Simulation summary

Within HSEsol, C [Fd-3m] (+3% biaxial strain in the (110) plane) is found to have a theoretical lowest direct bandgap of 6.099 eV. Experiment gives unstrained C (diamond, Fd-3m) a smallest direct gap of 7.12 eV (natural diamond, onset of direct absorption, optical absorption).